First-principles data

When SnO2 (stannic oxide) (P42/nmc) is calculated with HSEsol, the calculated minimum direct band gap is 2.487 eV. Measurements on SnO2 (rutile, P42/mnm) find a band gap of 3.7 eV. When CsCl (F-43m) is calculated with DFT (PBE), the calculated minimum direct band gap is 4.650 eV. In experiments on CsCl (Pm-3m), the band gap is 8.1 eV. We ran DFT (PBE) on BaPbTi2O6 (Pmm2) (-1.5% biaxial strain in the (100) plane) and found that its calculated minimum direct band gap is 2.682 eV. We ran revPBE on Sn2AlBiO6 (Fm-3m) (at 6 GPa) (remark: doubtful: the gap is so narrow that the bands may be crossed or inverted) and found that its calculated minimum direct band gap is 0.793 eV. When Li3Te4TaO12 (P1) (-2.25% biaxial strain in the (001) plane, other dimensions held) is calculated with HSE06@PBE, the calculated minimum direct band gap is 4.274 eV. We ran HSE06@PBE on ordered Zn0.5Hg0.5I2 (P-4m2) and found that its calculated minimum direct band gap is 2.482 eV. We ran DFT (r2SCAN) on CdZnS2 (P-4m2) and found that its calculated minimum direct band gap is 1.919 eV. When ordered Mg0.5Zn0.5S0.5Se0.5 (P3m1) is calculated with PBE0@PBE, the calculated minimum direct band gap is 3.658 eV.